Computed values

[DFT-r2SCAN] Sr3Cr2O8 (space group No. 5), (100) facet, 8.6 Å film: largest on-site spin moment = 1.489 μB
[HSE12s] CeTeCl, slab model of the (001) surface, about 8 Å thick, with S for the outermost Te: largest on-site spin moment = 0.993 μB
[mBJ] NiSnO3 (space group No. 161): largest on-site spin moment = 1.774 μB
[r2SCAN+D3(BJ)] ordered Zr0.5Ti0.5I2.5Br0.5 (space group No. 8) (remark: doubtful: the k-mesh, or the interpolation on it, may be too coarse): largest on-site spin moment = 0.852 μB
[DFT-r2SCAN] LiUN2 (space group I41/amd), (001) surface, 16.5 Å film: largest on-site spin moment = 1.095 μB
[DFT-PBEsol] NbMn2S6, O substituting for S (next to 1 Mn and 2 Nb) in a sheet, 1 in 18: largest on-site spin moment = 2.593 μB
[DFT-r2SCAN] CsPdCl3 (space group Ibam), Ga substituting for Pd, 1 in 8 (remark: doubtful: this method may have relaxed the cell to another structure than the given one): largest on-site spin moment = 0.656 μB
[r2SCAN+D3(BJ)] orthorhombic CuGeO3 (space group Pmma), sheet, 2 layers (remark: not the ground state): largest on-site spin moment = 0.685 μB
[DFT-PBEsol] LiH2SeI (space group No. 51), Sb incorporated on the Se sublattice, 1 in 8 (remark: doubtful: the result may have an error that comes from the set-up or the analysis): largest on-site spin moment = 0.069 μB
[HSEsol] NiC2N2SeS (space group No. 8): largest on-site spin moment = 1.527 μB
[DFT (LDA)] CsKMnCl4Br2 (space group I-4m2): largest on-site spin moment = 2.781 μB, E_MCA (positive: easy axis, negative: easy plane) = -0.063 meV per atom, volumetric magnetocrystalline anisotropy Kmc (positive for easy axis, negative for easy plane) = -0.360 MJ/m³, orbital magnetic moment of the most magnetic element = -0.001 μB
[DFT-HSE06] Lu2Si2O7 (space group C2/m), Hf substituting for Lu, 1 in 6 (remark: doubtful: differences from other cells or methods may come from unequal k-meshes, smearings or other settings): largest on-site spin moment = 0.356 μB
[DFT-HSE06] MnSnSb2O8 (space group No. 65), (010) facet, 6.8 Å film (remark: not the ground state): largest on-site spin moment = 4.357 μB
[DFT-HSE06] FeF2 (space group No. 12), (110) facet, 3.7 Å film (remark: not the ground state): largest on-site spin moment = 3.579 μB
[DFT-HSE06] MnFe3 (space group No. 194), (0001) facet, 9.7 Å film: largest on-site spin moment = 4.256 μB
[HSE06+D3(BJ)] ordered Hf0.5Ti0.5VSe4 (space group No. 12), atomically thin sheet, 2 layers: largest on-site spin moment = 1.659 μB